Simulation summary

1. Cd4Zn3S7 [Imm2, No. 44], Se dopant on a S site (site 1 of 7), 14.3% Se doping: hybrid DFT (HSE06) a 4.024 Å, length of lattice vector b 4.037 Å, c-axis lattice parameter 40.43 Å, doped-site bond distance d_avg, averaged over the 4 nearest neighbours 2.544 Å, volume change per atom 2.021 %
2. D019 Ti3In [P63/mmc, No. 194], Na dopant on a Ti site, on 1 of 18 sublattice sites: DFT (r2SCAN) a 5.928 Å, c-axis lattice parameter 4.795 Å, doped-site bond distance d_avg, averaged over the 12 nearest neighbours 3.003 Å, volume change per atom 1.488 %
3. MoVSe2Te2 [P-6m2, No. 187]: r²SCAN+D3(BJ) a 3.449 Å, c-axis lattice parameter 13.29 Å
4. YAsTe [P4/nmm]: DFT (r2SCAN) a 4.065 Å, c-axis lattice parameter 9.177 Å
5. anti-Ruddlesden–Popper Ca4Bi2O, Sb dopant on a Bi site, on 1 of 10 sublattice sites: DFT (r2SCAN) a 4.728 Å, c-axis lattice parameter 16.52 Å, doped-site bond distance d_avg, averaged over the 9 nearest neighbours 3.293 Å, volume change per atom -0.255 %
6. ordered Cd0.6Hg0.4Se0.2Te0.8 [R3m, No. 160]: hybrid DFT (HSE06) a 4.587 Å, c-axis lattice parameter 56.08 Å, crystallographic density D_x 6.473 g/cm^3, ⟨d_NN⟩ 2.788 Å, minimum atomic pair distance r_min 2.686 Å
7. Co2Pt2Ni3 [R3m, No. 160]: DFT (r2SCAN) a 2.613 Å, c-axis lattice parameter 43.69 Å, crystallographic density D_x 13.19 g/cm^3, ⟨d_NN⟩ 2.491 Å, minimum atomic pair distance r_min 2.433 Å
8. rutile SnO2: hybrid DFT (HSE06) a 4.760 Å, c-axis lattice parameter 3.193 Å, crystallographic density D_x 6.920 g/cm^3, ⟨d_NN⟩ 2.060 Å, minimum atomic pair distance r_min 2.060 Å [experiment: a = 4.737, c = 3.186 Å (rutile, low temperature), density 7 g/cm³ (cassiterite, synthetic)]
9. Ti3Ga5 [Pmmm]: DFT (r2SCAN) a 3.830 Å, length of lattice vector b 3.992 Å, c-axis lattice parameter 8.083 Å
10. AgZnGa [I4mm, No. 107], Cd dopant on a Zn site, on 1 of 9 sublattice sites: DFT (r2SCAN) a 3.515 Å, c-axis lattice parameter 8.086 Å, doped-site bond distance d_avg, averaged over the 10 nearest neighbours 2.855 Å, volume change per atom 1.776 %
11. FeCoHfSi2 [I-4m2, No. 119], Au dopant on a Co site, on 1 of 5 sublattice sites: DFT (PBEsol) a 3.765 Å, c-axis lattice parameter 9.468 Å, doped-site bond distance d_avg, averaged over the 4 nearest neighbours 2.388 Å, volume change per atom 2.411 %
12. Ag2MoBr6 [R-3, No. 148]: r²SCAN+rVV10 a 6.861 Å, c-axis lattice parameter 17.80 Å, crystallographic density D_x 5.429 g/cm^3, ⟨d_NN⟩ 2.620 Å, average spacing between adjacent layers 5.935 Å
13. Mg3ZnAl3Ge2 [P31m, No. 157]: DFT (r2SCAN) a 6.726 Å, c-axis lattice parameter 4.101 Å
14. GaBP2 [Pmc21, No. 26], Sb dopant on a P site (site 2 of 2), on 1 of 16 sublattice sites: DFT (r2SCAN) a 3.495 Å, length of lattice vector b 6.228 Å, c-axis lattice parameter 5.878 Å, doped-site bond distance d_avg, averaged over the 2 nearest neighbours 2.242 Å, volume change per atom 2.488 %
15. KAuBr6 [P-1, No. 2], Cs dopant on a K site, on 1 of 4 sublattice sites: DFT (r2SCAN) a 5.277 Å, length of lattice vector b 7.296 Å, c-axis lattice parameter 7.831 Å, doped-site bond distance d_avg, averaged over the 10 nearest neighbours 3.753 Å, volume change per atom 2.302 %
16. Rb2KRhF6 [Fm-3m], Tl substituting for K, 1 in 4: hybrid DFT (HSE06) a 9.034 Å, doped-site bond distance d_avg, averaged over the 6 nearest neighbours 2.552 Å, volume change per atom 2.112 %